First-principles data

Formula	System	Theory	Remark	Li 1s core-level binding energy shift relative to substitutional Li on the Ga site in charge state -2 [eV]
monoclinic gallium oxide	F_O-Li_Ga associate, charge -1, on the O site with 3 Ga at 1.84 to 1.94 Å and the Ga site with 4 O at 1.84 to 1.87 Å, atom: Li with 3 O at 1.84 to 1.90 Å and 1 F at 1.98 Å, part of the defect	PBEsol ΔSCF on r2SCAN geometries	such values missed their lab check, which had only other elements	0.11